Computed values

* low-density amorphous InGaZnO4 (4.75 g/cm³), O atom (bonded to 2 In and 1 Ga; 3.09 Å from the defect) at an O vacancy (charge 0; the missing O was bonded to 3 In; nearest metals In at 1.7 Å, In at 1.9 Å, In at 2.0 Å, Zn at 3.1 Å and Zn at 3.4 Å): HSE06 on r2SCAN geometries (remark: such values missed their lab check; a learned potential made the glass) ¹⁷O QCC (C_Q) 3.31 MHz
* (101)-oriented alpha-cristobalite SiO2 with 4.9 Q3 Si-OH surface sites per nm², band of the antisymmetric Si-O stretch of O bonded to two Si (one mode per cell) at the reacting site after the step O-H* + SiMe2(NMe2)2 → O-SiMe2(NMe2)* + HNMe2, A_cell = 1.6 nm²: rev-vdW-DF2 (remark: the product may have lower forms) mean bond distance of the stretching bonds 1.634 Å
* clean (-111)-oriented monoclinic HfO2 surface, N atom (in C3H10NSi; bonded to H and Si, and to Hf of the surface) of reacted SiMe3(NHSiMe3) (split into C3H9Si (on O) and C3H10NSi (on Hf)), at a coverage of 0.76/nm²: r2SCAN ΔSCF on r2SCAN+rVV10 geometries (remark: not checked against measurements; other products may be lower) core-level N 1s binding-energy shift (relative to N bonded to H and 2 Si in gaseous SiMe3(NHSiMe3)) -1.43 eV, initial-state part of the N 1s shift (relative to N bonded to H and 2 Si in gaseous SiMe3(NHSiMe3)) 0.23 eV, final-state (screening) part of the N 1s shift (relative to N bonded to H and 2 Si in gaseous SiMe3(NHSiMe3)) -1.66 eV